Computed values

Al4P2AsSb [Pmm2], +2% uniaxial strain along [010] / GFN1-xTB (tight binding) / strain energy: 2.345 meV per atom / uniaxial stress (tension positive): 1.658 GPa
tetragonal Ba3HfTi2O9 [No. 123], +2.25% shear strain between [100] and [001] / SevenNet-l3i5 (machine-learned potential) / strain energy: 2.190 meV per atom / shear stress: 2.283 GPa